Relaxed structures from a DFT study of N2H4 adsorbed on GaN(0001), with OH on three in four of the top Ga atoms and H2O on the rest

They can include metastable forms and reference structures, such as a clean host or a free molecule. Learned potentials proposed many of the starting structures, and made any amorphous part.

A slab (Ga48H28N50O12), relaxed in r2SCAN+rVV10 with the first 57 atoms held:
138
Lattice="11.0056 0 0 -5.5028 9.5311 0 0 0 29" pbc="T T F"
H 1.828 0.011 5
H -0.904 1.588 5.001
H 1.827 3.166 5.001
H 7.331 3.188 5
H 4.599 4.765 5.001
H 7.33 6.343 5
H 1.828 6.365 5.001
H -0.904 7.942 5.001
H 1.827 9.52 5.001
N 7.339 0.003 6.021
N 4.586 1.588 5.954
N 10.085 1.588 6.021
N 1.836 3.18 6.021
N 7.339 3.174 6.02
N -0.917 4.766 5.954
N 4.582 4.765 6.021
N -3.667 6.357 6.02
N 1.836 6.351 6.021
N -0.921 7.942 6.021
N 4.586 7.942 5.954
N -3.667 9.528 6.02
Ga 3.708 0.068 6.604
Ga 0.917 1.588 6.64
Ga 6.341 1.589 6.604
Ga 3.708 3.109 6.604
Ga -1.795 3.245 6.604
Ga 0.839 4.766 6.604
Ga 6.42 4.765 6.64
Ga -1.795 6.286 6.604
Ga 3.708 6.422 6.604
Ga 0.917 7.942 6.64
Ga 6.342 7.943 6.604
Ga 3.708 9.463 6.603
N 3.668 0 8.56
N 9.171 0 8.56
N 0.917 1.589 8.56
N 6.42 1.589 8.56
N -1.834 3.177 8.56
N 3.668 3.177 8.56
N 0.917 4.766 8.56
N 6.42 4.766 8.56
N -1.834 6.354 8.56
N 3.668 6.354 8.56
N -4.586 7.943 8.56
N 0.917 7.943 8.56
Ga 1.834 0 9.198
Ga 7.337 0 9.198
Ga -0.917 1.589 9.198
Ga 4.586 1.589 9.198
Ga 1.834 3.177 9.198
Ga 7.337 3.177 9.198
Ga -0.917 4.766 9.198
Ga 4.586 4.766 9.198
Ga -3.668 6.354 9.198
Ga 1.834 6.354 9.198
Ga -0.917 7.943 9.198
Ga 4.586 7.943 9.198
N -0.912 1.599 11.129
N 1.837 3.172 11.143
N 7.336 3.163 11.145
N -0.915 4.776 11.137
N 4.585 4.768 11.144
N 7.336 6.339 11.132
N 1.829 6.358 11.141
N -0.913 7.94 11.143
N 4.583 7.955 11.136
N -3.665 9.524 11.128
N 7.324 0.001 11.155
N 4.593 1.592 11.159
Ga 9.166 0.022 11.772
Ga 0.919 1.574 11.775
Ga 6.421 1.588 11.842
Ga -1.829 3.19 11.785
Ga 3.67 3.177 11.79
Ga 0.913 4.765 11.784
Ga 6.427 4.75 11.785
Ga -1.839 6.356 11.8
Ga 3.664 6.368 11.764
Ga -4.58 7.931 11.764
Ga 0.913 7.94 11.816
Ga -1.834 9.527 11.788
N 9.175 0.042 13.709
N 0.933 1.562 13.704
N -1.817 3.201 13.708
N 6.417 4.732 13.718
N 0.923 4.756 13.729
N -1.859 6.356 13.741
N 3.675 6.388 13.712
N 6.421 7.92 13.694
N -1.842 9.526 13.719
N 6.418 1.584 13.832
N 3.666 3.196 13.764
N 0.914 7.924 13.768
Ga 1.817 3.162 14.303
Ga 4.596 4.792 14.282
Ga 4.597 7.984 14.265
Ga -0.899 1.626 14.354
Ga 4.555 1.576 14.403
Ga 7.382 3.184 14.434
Ga -0.917 4.78 14.399
Ga 1.845 6.336 14.383
Ga 7.313 6.338 14.377
Ga -0.941 7.94 14.392
Ga -3.668 9.505 14.365
Ga 1.854 9.506 14.413
O 4.125 1.575 16.206
O -0.642 1.808 16.169
O 1.774 2.865 16.224
O 7.815 3.43 16.193
O -0.666 5.076 16.193
O 4.585 5.076 16.207
O 2.165 6.128 16.192
O 6.961 6.228 16.196
O -1.046 8.154 16.212
O 4.688 8.231 16.184
O 2.212 9.301 16.217
O -3.968 9.352 16.188
H 2.538 2.249 16.426
H 0.886 2.412 16.413
H 3.714 5.547 16.416
H 5.402 5.649 16.393
H 5.56 8.738 16.37
H 3.877 8.757 16.434
H 4.184 0.659 16.53
H 9.588 2.256 16.545
H 7.401 5.407 16.486
H 1.424 5.651 16.598
H -0.979 7.284 16.631
H 1.642 8.616 16.592
H -3.342 8.71 16.555
H -1.341 4.593 16.686
H 7.117 3.231 16.898
H 5.146 2.666 17.582
H 7.023 1.09 17.784
N 6.033 2.789 18.069
N 6.542 1.537 18.561
H 5.769 0.926 18.814
H 5.905 3.407 18.86

A slab (Ga48H28N50O12), relaxed in r2SCAN+rVV10 with the first 57 atoms held:
138
Lattice="11.0056 0 0 -5.5028 9.5311 0 0 0 29" pbc="T T F"
H 1.828 0.011 5
H -0.904 1.588 5.001
H 1.827 3.166 5.001
H 7.331 3.188 5
H 4.599 4.765 5.001
H 7.33 6.343 5
H 1.828 6.365 5.001
H -0.904 7.942 5.001
H 1.827 9.52 5.001
N 7.339 0.003 6.021
N 4.586 1.588 5.954
N 10.085 1.588 6.021
N 1.836 3.18 6.021
N 7.339 3.174 6.02
N -0.917 4.766 5.954
N 4.582 4.765 6.021
N -3.667 6.357 6.02
N 1.836 6.351 6.021
N -0.921 7.942 6.021
N 4.586 7.942 5.954
N -3.667 9.528 6.02
Ga 3.708 0.068 6.604
Ga 0.917 1.588 6.64
Ga 6.341 1.589 6.604
Ga 3.708 3.109 6.604
Ga -1.795 3.245 6.604
Ga 0.839 4.766 6.604
Ga 6.42 4.765 6.64
Ga -1.795 6.286 6.604
Ga 3.708 6.422 6.604
Ga 0.917 7.942 6.64
Ga 6.342 7.943 6.604
Ga 3.708 9.463 6.603
N 3.668 0 8.56
N 9.171 0 8.56
N 0.917 1.589 8.56
N 6.42 1.589 8.56
N -1.834 3.177 8.56
N 3.668 3.177 8.56
N 0.917 4.766 8.56
N 6.42 4.766 8.56
N -1.834 6.354 8.56
N 3.668 6.354 8.56
N -4.586 7.943 8.56
N 0.917 7.943 8.56
Ga 1.834 0 9.198
Ga 7.337 0 9.198
Ga -0.917 1.589 9.198
Ga 4.586 1.589 9.198
Ga 1.834 3.177 9.198
Ga 7.337 3.177 9.198
Ga -0.917 4.766 9.198
Ga 4.586 4.766 9.198
Ga -3.668 6.354 9.198
Ga 1.834 6.354 9.198
Ga -0.917 7.943 9.198
Ga 4.586 7.943 9.198
N -0.913 1.601 11.132
N 1.836 3.175 11.146
N 7.334 3.163 11.14
N -0.915 4.775 11.141
N 4.59 4.77 11.145
N 7.339 6.341 11.135
N 1.829 6.353 11.145
N -0.91 7.945 11.143
N 4.583 7.955 11.136
N -3.669 9.525 11.131
N 1.826 9.525 11.147
N 4.584 1.592 11.15
Ga 9.168 0.022 11.774
Ga 0.918 1.577 11.779
Ga 6.414 1.579 11.815
Ga -1.834 3.191 11.787
Ga 3.672 3.18 11.787
Ga 0.911 4.764 11.797
Ga 6.432 4.751 11.789
Ga -1.834 6.361 11.796
Ga 3.666 6.367 11.768
Ga 0.917 7.937 11.817
Ga 6.424 7.932 11.768
Ga -1.837 9.528 11.789
N 9.178 0.044 13.711
N 0.928 1.568 13.712
N -1.837 3.205 13.714
N 6.434 4.732 13.729
N -1.844 6.368 13.735
N 3.679 6.385 13.714
N 6.42 7.917 13.701
N -1.849 9.529 13.723
N 6.402 1.561 13.774
N 3.674 3.202 13.756
N 0.915 4.751 13.754
N 0.922 7.918 13.77
Ga 1.828 3.159 14.308
Ga 4.608 4.794 14.288
Ga 4.594 7.983 14.271
Ga -0.904 1.634 14.363
Ga 4.56 1.577 14.388
Ga 7.351 3.145 14.406
Ga -0.937 4.782 14.399
Ga 1.851 6.332 14.4
Ga 7.336 6.341 14.372
Ga -0.931 7.95 14.396
Ga -3.675 9.507 14.37
Ga 1.85 9.509 14.397
O 4.215 1.644 16.205
O -0.647 1.891 16.166
O 1.902 2.865 16.23
O 7.545 3.059 16.224
O -0.935 5.139 16.201
O 4.686 5.064 16.2
O 2.252 6.138 16.188
O 7.04 6.282 16.198
O -0.999 8.186 16.212
O 4.667 8.259 16.19
O -3.987 9.399 16.192
O 2.195 9.438 16.209
H 2.74 2.314 16.412
H 5.538 5.567 16.42
H 3.853 8.775 16.443
H 5.53 8.777 16.376
H 1.089 2.358 16.489
H 3.853 5.549 16.47
H 4.264 0.748 16.577
H 9.513 2.138 16.571
H 7.114 2.269 16.579
H -3.266 5.76 16.616
H -3.38 8.752 16.58
H -0.921 4.335 16.732
H 1.524 5.753 16.69
H -0.96 7.328 16.658
H 1.528 8.919 16.676
H 5.025 3.126 17.851
H 6.963 4.11 18.05
N 5.249 3.35 18.817
N 6.409 4.196 18.899
H 6.078 5.151 18.962
H 5.486 2.482 19.28

A slab (Ga48H28N50O12), relaxed in r2SCAN+rVV10 with the first 57 atoms held:
138
Lattice="11.0056 0 0 -5.5028 9.5311 0 0 0 29" pbc="T T F"
H 1.828 0.011 5
H -0.904 1.588 5.001
H 1.827 3.166 5.001
H 7.331 3.188 5
H 4.599 4.765 5.001
H 7.33 6.343 5
H 1.828 6.365 5.001
H -0.904 7.942 5.001
H 1.827 9.52 5.001
N 7.339 0.003 6.021
N 4.586 1.588 5.954
N 10.085 1.588 6.021
N 1.836 3.18 6.021
N 7.339 3.174 6.02
N -0.917 4.766 5.954
N 4.582 4.765 6.021
N -3.667 6.357 6.02
N 1.836 6.351 6.021
N -0.921 7.942 6.021
N 4.586 7.942 5.954
N -3.667 9.528 6.02
Ga 3.708 0.068 6.604
Ga 0.917 1.588 6.64
Ga 6.341 1.589 6.604
Ga 3.708 3.109 6.604
Ga -1.795 3.245 6.604
Ga 0.839 4.766 6.604
Ga 6.42 4.765 6.64
Ga -1.795 6.286 6.604
Ga 3.708 6.422 6.604
Ga 0.917 7.942 6.64
Ga 6.342 7.943 6.604
Ga 3.708 9.463 6.603
N 3.668 0 8.56
N 9.171 0 8.56
N 0.917 1.589 8.56
N 6.42 1.589 8.56
N -1.834 3.177 8.56
N 3.668 3.177 8.56
N 0.917 4.766 8.56
N 6.42 4.766 8.56
N -1.834 6.354 8.56
N 3.668 6.354 8.56
N -4.586 7.943 8.56
N 0.917 7.943 8.56
Ga 1.834 0 9.198
Ga 7.337 0 9.198
Ga -0.917 1.589 9.198
Ga 4.586 1.589 9.198
Ga 1.834 3.177 9.198
Ga 7.337 3.177 9.198
Ga -0.917 4.766 9.198
Ga 4.586 4.766 9.198
Ga -3.668 6.354 9.198
Ga 1.834 6.354 9.198
Ga -0.917 7.943 9.198
Ga 4.586 7.943 9.198
N 1.832 0.008 11.145
N -0.906 1.599 11.136
N 4.587 1.583 11.147
N 7.334 3.167 11.137
N -0.914 4.774 11.145
N 4.591 4.768 11.135
N -3.664 6.348 11.137
N 1.824 6.348 11.142
N -0.918 7.947 11.149
N 4.589 7.948 11.132
N 1.825 9.518 11.136
N 1.833 3.175 11.152
Ga 3.662 0.001 11.81
Ga 9.167 0.013 11.755
Ga 0.918 1.59 11.816
Ga 6.421 1.575 11.796
Ga -1.834 3.186 11.78
Ga 3.675 3.175 11.777
Ga 0.912 4.761 11.814
Ga 6.428 4.758 11.777
Ga -1.832 6.358 11.802
Ga 3.662 6.362 11.755
Ga -4.578 7.942 11.773
Ga 0.913 7.932 11.809
N 9.173 0.019 13.678
N 6.43 1.554 13.745
N -1.841 3.19 13.708
N 3.697 3.189 13.72
N 6.429 4.749 13.717
N -1.843 6.361 13.749
N 3.671 6.374 13.695
N -4.582 7.935 13.712
N 3.648 0.006 13.762
N 0.916 1.598 13.776
N 0.91 4.755 13.775
N 0.914 7.914 13.754
Ga 4.587 7.967 14.246
Ga 4.598 4.785 14.273
Ga 4.595 1.585 14.379
Ga 10.071 1.607 14.353
Ga 1.864 3.18 14.389
Ga 7.341 3.154 14.359
Ga -0.934 4.763 14.399
Ga 1.847 6.34 14.404
Ga 7.332 6.35 14.365
Ga -0.928 7.947 14.404
Ga -3.688 9.53 14.414
Ga 1.854 9.498 14.378
O 9.868 1.59 16.187
O 4.577 1.764 16.21
O 7.514 3.143 16.196
O 2.199 3.245 16.211
O -1.078 4.808 16.242
O 4.679 5.136 16.186
O 2.185 6.158 16.217
O 7.001 6.358 16.198
O -0.948 8.126 16.229
O 4.55 8.18 16.179
O 2.162 9.243 16.183
O -4.043 9.441 16.236
H 8.975 1.928 16.397
H 3.073 2.817 16.354
H 3.848 5.659 16.395
H 5.523 5.674 16.36
H 3.677 8.671 16.371
H 5.347 8.745 16.396
H -1.812 4.214 16.476
H 1.851 5.291 16.496
H 4.551 0.89 16.624
H 6.717 2.785 16.613
H 7.619 5.763 16.641
H -3.51 8.72 16.603
H 1.473 8.684 16.568
H -0.91 7.262 16.658
H -0.187 1.876 17.326
H 1.38 2.45 17.316
H -0.231 4.015 17.877
N 0.589 2.231 17.985
N 0.122 3.429 18.643
H 0.824 1.52 18.669
H 0.953 3.905 18.987

A slab (Ga48H28N50O12), relaxed in r2SCAN+rVV10 with the first 57 atoms held:
138
Lattice="11.0056 0 0 -5.5028 9.5311 0 0 0 29" pbc="T T F"
H 1.828 0.011 5
H -0.904 1.588 5.001
H 1.827 3.166 5.001
H 7.331 3.188 5
H 4.599 4.765 5.001
H 7.33 6.343 5
H 1.828 6.365 5.001
H -0.904 7.942 5.001
H 1.827 9.52 5.001
N 7.339 0.003 6.021
N 4.586 1.588 5.954
N 10.085 1.588 6.021
N 1.836 3.18 6.021
N 7.339 3.174 6.02
N -0.917 4.766 5.954
N 4.582 4.765 6.021
N -3.667 6.357 6.02
N 1.836 6.351 6.021
N -0.921 7.942 6.021
N 4.586 7.942 5.954
N -3.667 9.528 6.02
Ga 3.708 0.068 6.604
Ga 0.917 1.588 6.64
Ga 6.341 1.589 6.604
Ga 3.708 3.109 6.604
Ga -1.795 3.245 6.604
Ga 0.839 4.766 6.604
Ga 6.42 4.765 6.64
Ga -1.795 6.286 6.604
Ga 3.708 6.422 6.604
Ga 0.917 7.942 6.64
Ga 6.342 7.943 6.604
Ga 3.708 9.463 6.603
N 3.668 0 8.56
N 9.171 0 8.56
N 0.917 1.589 8.56
N 6.42 1.589 8.56
N -1.834 3.177 8.56
N 3.668 3.177 8.56
N 0.917 4.766 8.56
N 6.42 4.766 8.56
N -1.834 6.354 8.56
N 3.668 6.354 8.56
N -4.586 7.943 8.56
N 0.917 7.943 8.56
Ga 1.834 0 9.198
Ga 7.337 0 9.198
Ga -0.917 1.589 9.198
Ga 4.586 1.589 9.198
Ga 1.834 3.177 9.198
Ga 7.337 3.177 9.198
Ga -0.917 4.766 9.198
Ga 4.586 4.766 9.198
Ga -3.668 6.354 9.198
Ga 1.834 6.354 9.198
Ga -0.917 7.943 9.198
Ga 4.586 7.943 9.198
N -0.912 1.603 11.133
N 4.583 1.593 11.144
N 1.838 3.175 11.143
N 7.332 3.17 11.147
N -0.916 4.773 11.141
N 4.592 4.774 11.149
N 7.336 6.334 11.141
N 1.829 6.352 11.143
N -0.912 7.945 11.139
N 4.583 7.952 11.139
N -3.669 9.521 11.13
N 1.831 9.528 11.144
Ga 3.667 0 11.784
Ga 9.174 0.02 11.773
Ga 0.922 1.576 11.77
Ga 6.412 1.581 11.802
Ga -1.834 3.19 11.79
Ga 3.676 3.184 11.79
Ga 0.912 4.763 11.792
Ga 6.422 4.751 11.817
Ga -1.835 6.361 11.793
Ga 3.663 6.365 11.781
Ga 0.916 7.939 11.802
Ga 6.423 7.926 11.77
N 3.658 0.003 13.717
N 9.188 0.046 13.715
N 0.937 1.564 13.699
N -1.831 3.203 13.727
N 3.678 3.201 13.745
N 0.918 4.748 13.746
N -1.837 6.373 13.729
N 3.662 6.392 13.727
N 0.918 7.931 13.747
N 6.421 7.909 13.705
N 6.401 1.563 13.755
N 6.421 4.729 13.776
Ga 1.84 3.16 14.294
Ga 4.595 7.975 14.28
Ga -3.669 9.503 14.349
Ga -0.889 1.635 14.36
Ga 4.561 1.587 14.386
Ga 7.351 3.139 14.393
Ga -0.919 4.792 14.396
Ga 4.581 4.803 14.376
Ga -3.655 6.334 14.389
Ga 1.832 6.345 14.395
Ga -0.925 7.957 14.382
Ga 1.849 9.51 14.361
O 4.241 1.628 16.218
O -0.56 1.842 16.172
O 7.528 2.823 16.224
O 1.847 2.86 16.213
O -0.809 5.019 16.215
O 4.502 5.056 16.207
O 1.99 6.241 16.219
O 7.392 6.247 16.229
O -0.972 8.259 16.198
O 4.739 8.309 16.193
O -3.937 9.363 16.188
O 2.178 9.527 16.189
H 5.641 8.81 16.339
H 7.583 1.851 16.35
H 2.64 2.277 16.406
H 0.971 2.373 16.394
H 3.634 5.476 16.408
H 4.279 0.704 16.524
H -1.185 2.48 16.544
H -1.694 5.241 16.542
H 6.481 6.093 16.52
H -3.336 8.679 16.524
H 3.969 8.863 16.46
H 1.223 5.767 16.576
H 1.536 8.97 16.649
H -0.827 7.435 16.678
H 6.411 3.108 17.242
H 5.001 4.024 17.265
N 5.674 3.509 17.914
H 7.143 4.767 18.296
H 5.219 2.761 18.424
N 6.346 4.41 18.82
H 5.726 5.203 18.955

A slab (Ga48H28N50O12), relaxed in r2SCAN+rVV10 with the first 57 atoms held:
138
Lattice="11.0056 0 0 -5.5028 9.5311 0 0 0 29" pbc="T T F"
H 1.828 0.011 5
H -0.904 1.588 5.001
H 1.827 3.166 5.001
H 7.331 3.188 5
H 4.599 4.765 5.001
H 7.33 6.343 5
H 1.828 6.365 5.001
H -0.904 7.942 5.001
H 1.827 9.52 5.001
N 7.339 0.003 6.021
N 4.586 1.588 5.954
N 10.085 1.588 6.021
N 1.836 3.18 6.021
N 7.339 3.174 6.02
N -0.917 4.766 5.954
N 4.582 4.765 6.021
N -3.667 6.357 6.02
N 1.836 6.351 6.021
N -0.921 7.942 6.021
N 4.586 7.942 5.954
N -3.667 9.528 6.02
Ga 3.708 0.068 6.604
Ga 0.917 1.588 6.64
Ga 6.341 1.589 6.604
Ga 3.708 3.109 6.604
Ga -1.795 3.245 6.604
Ga 0.839 4.766 6.604
Ga 6.42 4.765 6.64
Ga -1.795 6.286 6.604
Ga 3.708 6.422 6.604
Ga 0.917 7.942 6.64
Ga 6.342 7.943 6.604
Ga 3.708 9.463 6.603
N 3.668 0 8.56
N 9.171 0 8.56
N 0.917 1.589 8.56
N 6.42 1.589 8.56
N -1.834 3.177 8.56
N 3.668 3.177 8.56
N 0.917 4.766 8.56
N 6.42 4.766 8.56
N -1.834 6.354 8.56
N 3.668 6.354 8.56
N -4.586 7.943 8.56
N 0.917 7.943 8.56
Ga 1.834 0 9.198
Ga 7.337 0 9.198
Ga -0.917 1.589 9.198
Ga 4.586 1.589 9.198
Ga 1.834 3.177 9.198
Ga 7.337 3.177 9.198
Ga -0.917 4.766 9.198
Ga 4.586 4.766 9.198
Ga -3.668 6.354 9.198
Ga 1.834 6.354 9.198
Ga -0.917 7.943 9.198
Ga 4.586 7.943 9.198
N 7.334 0.002 11.142
N -0.915 1.603 11.133
N 4.586 1.587 11.144
N 1.837 3.171 11.14
N -0.914 4.769 11.138
N 4.595 4.773 11.15
N 7.339 6.336 11.146
N 1.831 6.351 11.141
N -0.91 7.949 11.134
N 4.582 7.948 11.141
N -3.673 9.524 11.133
N 7.325 3.175 11.152
Ga 9.171 0.019 11.771
Ga 0.917 1.579 11.777
Ga 6.413 1.583 11.812
Ga -1.842 3.189 11.786
Ga 3.676 3.179 11.782
Ga 0.916 4.759 11.787
Ga 6.421 4.758 11.831
Ga -1.824 6.362 11.782
Ga 3.664 6.359 11.786
Ga 0.92 7.942 11.794
Ga 6.422 7.929 11.771
Ga -1.839 9.53 11.785
N 9.185 0.04 13.71
N 0.924 1.571 13.713
N -1.848 3.204 13.719
N 3.677 3.189 13.722
N 0.922 4.742 13.741
N -1.811 6.373 13.714
N 3.662 6.38 13.735
N 0.926 7.936 13.729
N 6.416 7.914 13.711
N -1.856 9.526 13.72
N 6.402 1.567 13.77
N 6.42 4.754 13.806
Ga 1.847 3.156 14.301
Ga 4.586 7.968 14.274
Ga -0.906 1.633 14.357
Ga 4.556 1.583 14.379
Ga 7.341 3.148 14.424
Ga -0.923 4.78 14.361
Ga 4.571 4.782 14.396
Ga 1.827 6.35 14.384
Ga -3.639 6.359 14.369
Ga -0.911 7.963 14.376
Ga -3.681 9.512 14.363
Ga 1.852 9.511 14.375
O 4.203 1.625 16.196
O -0.681 1.876 16.171
O 1.951 2.836 16.218
O 4.298 4.84 16.212
O -0.933 5.057 16.199
O 1.918 6.226 16.215
O -3.405 6.489 16.205
O -0.832 8.28 16.187
O 4.671 8.27 16.203
O -3.991 9.374 16.194
O 2.187 9.448 16.198
O 7.496 2.937 16.253
H 5.528 8.823 16.349
H 2.835 2.307 16.373
H 3.434 5.287 16.378
H -2.576 6.003 16.396
H 3.848 8.787 16.43
H 4.249 0.717 16.54
H 7.186 2.045 16.479
H 1.178 2.29 16.485
H 1.127 5.76 16.526
H -3.449 8.632 16.507
H 9.458 2.082 16.553
H -0.906 4.2 16.644
H 1.526 8.88 16.618
H -0.728 7.464 16.689
H 5.195 5.167 17.342
H 6.563 6.133 17.405
H 6.927 3.851 17.808
N 5.95 5.546 18.033
N 6.682 4.445 18.613
H 5.499 6.082 18.767
H 7.564 4.831 18.943

A slab (Ga48H24N48O12), relaxed in r2SCAN+rVV10 with the first 57 atoms held:
132
Lattice="11.0056 0 0 -5.5028 9.5311 0 0 0 29" pbc="T T F"
H 1.828 0.011 5
H -0.904 1.588 5.001
H 1.827 3.166 5.001
H 7.331 3.188 5
H 4.599 4.765 5.001
H 7.33 6.343 5
H 1.828 6.365 5.001
H -0.904 7.942 5.001
H 1.827 9.52 5.001
N 7.339 0.003 6.021
N 4.586 1.588 5.954
N 10.085 1.588 6.021
N 1.836 3.18 6.021
N 7.339 3.174 6.02
N -0.917 4.766 5.954
N 4.582 4.765 6.021
N -3.667 6.357 6.02
N 1.836 6.351 6.021
N -0.921 7.942 6.021
N 4.586 7.942 5.954
N -3.667 9.528 6.02
Ga 3.708 0.068 6.604
Ga 0.917 1.588 6.64
Ga 6.341 1.589 6.604
Ga 3.708 3.109 6.604
Ga -1.795 3.245 6.604
Ga 0.839 4.766 6.604
Ga 6.42 4.765 6.64
Ga -1.795 6.286 6.604
Ga 3.708 6.422 6.604
Ga 0.917 7.942 6.64
Ga 6.342 7.943 6.604
Ga 3.708 9.463 6.603
N 3.668 0 8.56
N 9.171 0 8.56
N 0.917 1.589 8.56
N 6.42 1.589 8.56
N -1.834 3.177 8.56
N 3.668 3.177 8.56
N 0.917 4.766 8.56
N 6.42 4.766 8.56
N -1.834 6.354 8.56
N 3.668 6.354 8.56
N -4.586 7.943 8.56
N 0.917 7.943 8.56
Ga 1.834 0 9.198
Ga 7.337 0 9.198
Ga -0.917 1.589 9.198
Ga 4.586 1.589 9.198
Ga 1.834 3.177 9.198
Ga 7.337 3.177 9.198
Ga -0.917 4.766 9.198
Ga 4.586 4.766 9.198
Ga -3.668 6.354 9.198
Ga 1.834 6.354 9.198
Ga -0.917 7.943 9.198
Ga 4.586 7.943 9.198
N 1.841 0.001 11.139
N -0.915 1.601 11.135
N 4.59 1.587 11.149
N 1.833 3.17 11.139
N 7.333 3.167 11.14
N -0.915 4.769 11.142
N 4.585 4.773 11.136
N 7.34 6.345 11.133
N 1.826 6.357 11.146
N 4.59 7.953 11.137
N 1.827 9.519 11.147
N -0.915 7.943 11.151
Ga 3.672 0.001 11.807
Ga 9.17 0.018 11.771
Ga 0.914 1.58 11.787
Ga 6.423 1.578 11.809
Ga -1.839 3.188 11.798
Ga 3.671 3.178 11.768
Ga 0.916 4.76 11.788
Ga 6.425 4.758 11.778
Ga -1.834 6.352 11.8
Ga 3.664 6.369 11.765
Ga -4.574 7.937 11.769
Ga 0.909 7.937 11.826
N 9.185 0.029 13.704
N 0.918 1.574 13.726
N 3.674 3.196 13.716
N 9.156 3.196 13.735
N 0.928 4.744 13.735
N 6.413 4.75 13.709
N -1.847 6.344 13.738
N 3.675 6.388 13.714
N -4.569 7.931 13.707
N 3.673 0.011 13.757
N 6.43 1.557 13.763
N 0.906 7.921 13.788
Ga 1.84 3.155 14.308
Ga 4.592 4.784 14.274
Ga 4.61 7.976 14.263
Ga -0.917 1.621 14.377
Ga 4.599 1.593 14.378
Ga 7.327 3.166 14.404
Ga -0.92 4.767 14.399
Ga 1.844 6.332 14.388
Ga 7.33 6.331 14.369
Ga -0.949 7.935 14.425
Ga -3.665 9.519 14.379
Ga 1.863 9.505 14.393
O -0.726 1.823 16.189
O 4.384 1.795 16.206
O 2.09 2.825 16.212
O 7.137 3.104 16.217
O -0.726 4.984 16.21
O 4.524 5.02 16.201
O 2.186 6.09 16.188
O 6.956 6.096 16.171
O -1.197 7.926 16.235
O 4.643 8.224 16.2
O -3.863 9.423 16.211
O 2.311 9.375 16.183
H 3.06 2.418 16.348
H 3.641 5.499 16.396
H 5.327 5.556 16.449
H 3.785 8.727 16.408
H 5.452 8.748 16.445
H 1.441 2.16 16.523
H 9.413 1.82 16.619
H 5.148 2.274 16.571
H 7.251 3.997 16.573
H -0.757 4.122 16.646
H 1.43 5.659 16.613
H -1.05 7.026 16.566
H -3.036 9.083 16.59
H -3.614 6.75 16.729
H 1.598 9.075 16.757
